Simulation summary

## orthorhombic MnFe₅CoNi (Immm, No. 71)
MEAM (force field) results
shear modulus (Hill average): 70.86 GPa
Young's modulus (Hill average): 188.3 GPa
Poisson's ratio (Hill average): 0.329
longitudinal speed of sound in a polycrystal: 5.884 km/s
transverse speed of sound in a polycrystal: 2.974 km/s
elastic Debye temperature: 437.2 K

## monoclinic Li₂YScS₄ (P2/m, No. 10)
SevenNet-0 (machine-learned potential) results
shear modulus (Hill average): 21.08 GPa
Young's modulus (Hill average): 55.50 GPa
Poisson's ratio (Hill average): 0.316
longitudinal speed of sound in a polycrystal: 5.137 km/s
transverse speed of sound in a polycrystal: 2.663 km/s
elastic Debye temperature: 331.0 K

## tetragonal Sc₂CoIn₈ (P4/mmm, No. 123)
MACE-MPA-0 (machine-learned potential) results
shear modulus (Hill average): 28.30 GPa
Young's modulus (Hill average): 74.13 GPa
elastic constant C11: 103.5 GPa
elastic constant C12: 46.53 GPa
elastic constant C13: 47.44 GPa
elastic constant C33: 95.52 GPa

## orthorhombic ZrV₂C (Cmcm, No. 63)
PET-OMat-S (machine-learned potential) results
shear modulus (Hill average): 107.4 GPa
Young's modulus (Hill average): 271.5 GPa
Poisson's ratio (Hill average): 0.264
longitudinal speed of sound in a polycrystal: 7.134 km/s
transverse speed of sound in a polycrystal: 4.040 km/s
elastic Debye temperature: 569.7 K

## cubic Ba₄Al₆O₁₂Te (I4̄3m, No. 217)
r2SCAN results
shear modulus (Hill average): 42.48 GPa
Young's modulus (Hill average): 110.3 GPa
elastic constant C11: 133.3 GPa
elastic constant C12: 69.86 GPa
elastic constant C44: 51.67 GPa

## Sc3Al2N5 (I-4m2)
PET-MAD-S 1.6 (machine-learned potential) results
shear modulus (Hill average): 64.34 GPa
Young's modulus (Hill average): 170.5 GPa
elastic constant C11: 289.9 GPa
elastic constant C12: 58.75 GPa
elastic constant C13: 135.4 GPa
elastic constant C33: 223.1 GPa

## GaAl5P5N (P3m1)
PET-OMat-S (machine-learned potential) results
shear modulus (Hill average): 42.36 GPa
Young's modulus (Hill average): 109.4 GPa
elastic constant C11: 140.9 GPa
elastic constant C12: 66.83 GPa
elastic constant C13: 46.00 GPa
elastic constant C33: 189.7 GPa

## GaB4As3P2 (R3m)
PET-OMat-S (machine-learned potential) results
shear modulus (Hill average): 71.88 GPa
Young's modulus (Hill average): 178.3 GPa
elastic constant C11: 211.3 GPa
elastic constant C12: 35.89 GPa
elastic constant C13: 79.85 GPa
elastic constant C33: 226.3 GPa

## tetragonal MnNi₃Co₃Pt (P4mm, No. 99)
PET-OMat-S (machine-learned potential) results
shear modulus (Hill average): 89.04 GPa
Young's modulus (Hill average): 226.4 GPa
elastic constant C11: 244.2 GPa
elastic constant C12: 135.4 GPa
elastic constant C13: 124.9 GPa
elastic constant C33: 228.4 GPa

## YMn3Ga9 (C2/m)
SevenNet-0 (machine-learned potential) results
shear modulus (Hill average): 16.29 GPa
Young's modulus (Hill average): 45.97 GPa
Poisson's ratio (Hill average): 0.411
longitudinal speed of sound in a polycrystal: 3.910 km/s
transverse speed of sound in a polycrystal: 1.520 km/s
elastic Debye temperature: 203.7 K

## monoclinic LiCdInSe₃ (Cm, No. 8)
MACE-MPA-0 (machine-learned potential) results
shear modulus (Hill average): 14.01 GPa
Young's modulus (Hill average): 36.68 GPa
Poisson's ratio (Hill average): 0.309
longitudinal speed of sound in a polycrystal: 3.294 km/s
transverse speed of sound in a polycrystal: 1.733 km/s
elastic Debye temperature: 190.1 K

## WMoO6 (P4/mmm)
PET-OMAD-S (machine-learned potential) results
shear modulus (Hill average): 120.0 GPa
Young's modulus (Hill average): 305.8 GPa
elastic constant C11: 590.4 GPa
elastic constant C12: 44.09 GPa
elastic constant C13: 44.98 GPa
elastic constant C33: 587.8 GPa

## monoclinic NaBiHf₂O₆ (C2/m, No. 12)
PBEsol results
shear modulus (Hill average): 32.43 GPa
Young's modulus (Hill average): 79.41 GPa
Poisson's ratio (Hill average): 0.225
longitudinal speed of sound in a polycrystal: 3.635 km/s
transverse speed of sound in a polycrystal: 2.167 km/s

## chalcopyrite AuInTe₂
PBEsol results
shear modulus (Hill average): 15.93 GPa
Young's modulus (Hill average): 43.23 GPa
elastic constant C11: 63.02 GPa
elastic constant C12: 43.98 GPa
elastic constant C13: 44.16 GPa
elastic constant C33: 62.60 GPa

## monoclinic SnSi₃O₈ (C2, No. 5)
PBEsol results
shear modulus (Hill average): 22.54 GPa
Young's modulus (Hill average): 38.68 GPa
longitudinal speed of sound in a polycrystal: 3.700 km/s
transverse speed of sound in a polycrystal: 2.774 km/s
elastic Debye temperature: 354.7 K

## rhombohedral SiP (R3̄m, No. 166)
r2SCAN+D3(BJ) results
shear modulus (Hill average): 34.64 GPa
Young's modulus (Hill average): 82.60 GPa
elastic constant C11: 186.8 GPa
elastic constant C12: 35.48 GPa
elastic constant C13: 8.97 GPa